Relaxed structures from a DFT study of a free-standing (110) film of 8 cation layers cut from monoclinic (P21/c) HfO2; with 3 HF taken up on each face per 38 Å² cell

They can include metastable forms, forms that only their symmetry keeps from distorting, and reference structures, such as a clean host or a free molecule. Many lattices were held, and may come from another functional. Learned potentials proposed many of the starting structures, and made any amorphous part.

A film (6 F, 6 H, 16 Hf and 32 O atoms), relaxed in r2SCAN+rVV10:
60
Lattice="5.2489 0 0 -0.8223 7.2154 0 0 0 30.3" pbc="T T F"
H 3.459 5.294 6.977
F 3.852 7.034 7.165
H 2.271 4.27 7.281
O 3.255 4.387 7.291
F 0.651 4.428 7.397
H 1.419 6.189 7.972
F 3.158 2.089 8.584
O 0.43 1.969 8.847
O 1.736 6.636 8.77
Hf 4.652 3.752 8.853
Hf 4.523 0.303 9.064
O 4.476 5.722 9.492
O 1.108 4.077 10.048
Hf 1.888 2.209 10.382
Hf 1.01 6.017 10.646
O 3.687 3.335 10.665
O 3.263 0.496 10.817
O 0.64 0.538 10.876
O 2.318 5.552 12.231
O -0.308 5.46 12.294
O 1.829 2.693 12.357
Hf 4.538 0.035 12.492
Hf 3.635 3.813 12.655
O 4.465 1.995 13.051
O 1.067 0.304 13.658
Hf 1.088 5.687 14.015
Hf 1.011 2.273 14.204
O 2.871 6.834 14.315
O -0.209 4.042 14.41
O 2.42 3.971 14.455
O 2.305 1.826 15.845
O 4.934 1.755 15.89
O 1.031 6.178 15.985
Hf 3.714 3.524 16.096
Hf 3.637 0.11 16.284
O 3.658 5.492 16.642
O 0.26 3.802 17.249
Hf 1.09 1.984 17.645
Hf 0.187 5.762 17.808
O 2.897 3.104 17.943
O 5.033 0.336 18.006
O 2.407 0.244 18.069
O 4.086 5.26 19.423
O 1.463 5.301 19.482
O 1.038 2.461 19.635
Hf 2.893 6.995 19.654
Hf 2.837 3.588 19.917
O 3.617 1.72 20.251
O 0.249 0.075 20.809
Hf 0.202 5.494 21.237
Hf 0.073 2.045 21.447
O 4.295 3.828 21.453
O 2.167 6.377 21.53
F 1.566 3.707 21.715
H 2.483 6.824 22.327
F 4.073 1.37 22.902
O 1.469 1.41 23.009
H 2.453 1.528 23.019
F 0.054 5.977 23.136
H 1.266 0.503 23.323

A film (6 F, 6 H, 16 Hf and 32 O atoms), relaxed in r2SCAN+rVV10:
60
Lattice="5.2489 0 0 -0.8223 7.2154 0 0 0 30.3" pbc="T T F"
H 3.404 5.304 6.993
F 3.888 6.954 7.216
H 2.221 4.254 7.259
O 3.197 4.388 7.28
F 0.55 4.49 7.414
H 1.367 6.042 8.024
O 0.481 1.983 8.743
O 3.196 2.056 8.654
Hf 4.572 3.629 8.798
O 1.705 6.527 8.794
Hf 4.399 0.472 9.008
F 4.358 5.7 9.475
O 0.987 4.078 10.068
Hf 1.905 2.235 10.291
O 3.634 3.461 10.654
Hf 1.02 6.011 10.684
O 0.59 0.502 10.76
O 3.228 0.477 10.846
O 2.305 5.559 12.231
O 1.866 2.671 12.345
O -0.328 5.485 12.273
Hf 4.535 0.054 12.474
Hf 3.623 3.817 12.645
O 4.497 2.017 13.002
O 1.069 0.316 13.627
Hf 1.08 5.706 14.014
Hf 1.025 2.292 14.168
O 2.867 6.86 14.296
O 2.418 3.995 14.447
O -0.207 4.056 14.391
O 2.31 1.844 15.825
O 4.938 1.772 15.871
O 1.031 6.202 15.973
Hf 3.719 3.541 16.081
Hf 3.642 0.132 16.269
O 3.662 5.513 16.623
O 0.263 3.821 17.234
Hf 1.093 2.002 17.623
Hf 0.187 5.781 17.796
O 2.899 3.123 17.925
O 5.036 0.356 17.99
O 2.41 0.264 18.053
O 4.086 5.279 19.407
O 1.463 5.32 19.468
O 1.04 2.479 19.616
Hf 2.894 7.014 19.639
Hf 2.837 3.606 19.9
O 3.619 1.739 20.235
O 0.25 0.093 20.793
Hf 0.203 5.513 21.222
Hf 0.075 2.065 21.428
O 4.296 3.847 21.436
O 2.168 6.396 21.514
F 1.568 3.726 21.698
H 2.484 6.844 22.312
F 4.076 1.39 22.885
O 1.472 1.43 22.992
H 2.456 1.548 23.002
F 0.054 5.996 23.121
H 1.268 0.524 23.307

A film (6 F, 6 H, 16 Hf and 32 O atoms), relaxed in r2SCAN+rVV10:
60
Lattice="5.2489 0 0 -0.8223 7.2154 0 0 0 31" pbc="T T F"
H 3.468 5.317 7.015
F 3.86 7.054 7.205
H 2.281 4.291 7.318
O 3.265 4.409 7.327
F 0.66 4.45 7.434
H 1.428 6.211 8.011
F 3.167 2.111 8.621
O 1.743 6.659 8.809
O 0.438 1.991 8.884
Hf 4.662 3.774 8.89
Hf 4.531 0.325 9.103
O 4.484 5.743 9.531
O 1.118 4.099 10.084
Hf 1.897 2.23 10.418
O 3.697 3.355 10.702
Hf 1.018 6.038 10.685
O 3.271 0.517 10.856
O 0.648 0.559 10.914
O -0.299 5.48 12.332
O 2.328 5.573 12.268
O 1.837 2.716 12.391
Hf 4.547 0.055 12.53
Hf 3.645 3.834 12.691
O 4.472 2.014 13.089
O 1.08 0.324 13.69
Hf 1.098 5.707 14.055
Hf 1.022 2.292 14.235
O -0.198 4.06 14.446
O 2.884 6.849 14.354
O 2.431 3.99 14.491
O 2.317 1.841 15.872
O 4.947 1.768 15.924
O 1.037 6.199 16.023
Hf 3.727 3.541 16.131
Hf 3.647 0.123 16.325
O 3.663 5.505 16.685
O 0.276 3.818 17.282
Hf 1.101 1.993 17.66
Hf 0.196 5.778 17.853
O 5.038 0.356 18.048
O 2.917 3.102 17.975
O 2.412 0.266 18.104
O 1.475 5.319 19.506
O 4.091 5.28 19.465
O 1.05 2.47 19.654
Hf 2.884 7.008 19.7
Hf 2.859 3.608 19.945
O 3.593 1.719 20.337
O 0.228 0.087 20.867
Hf 0.198 5.51 21.301
Hf 0.136 2.062 21.429
O 4.316 3.812 21.466
O 2.128 6.417 21.572
F 1.596 3.785 21.694
H 2.378 6.879 22.383
F 1.367 1.598 22.943
O 3.956 1.413 23.097
H 2.991 1.637 23.137
F -0.008 5.806 23.197
H 4.309 1.304 23.985
